DFT results

[HSE] Ca1 O6 Sr1 Ti1 Zr1 (F-43m): calculated direct band gap = 3.962 eV
[GGA-PBE] Au7 Cu3 (C2), (100) plane strained biaxially by -1.5% (remark: doubtful: the k-mesh, or the interpolation on it, may be too coarse): D(E) averaged from about 0.2 eV below to about 0.2 eV above EF = 0.300 states/eV per atom
[revPBE+D3] Bi1 In1 Se2 Te1, 2D slab, in-plane εxx = εyy = +1% (remark: doubtful): valence band maximum below the vacuum level = 5.7 eV
[PBE+U] Fe1 O8 S3 Zn1 (C2): lattice parameter a = 13.77 Å, lattice parameter b = 5.206 Å, lattice constant c = 11.78 Å, β angle of the conventional unit cell = 104.3 degrees